Simulation summary

According to OFR2, WBO4 (space group I-4) has a formation energy from the elements of -1.9 eV atom⁻¹.

Measurements on Zn3Au (Pm-3n) find a formation enthalpy of -93.8 kJ/mol (298 K). According to r²SCAN, Zn3Au (space group No. 139) has a formation energy from the elements of -0.1 eV atom⁻¹.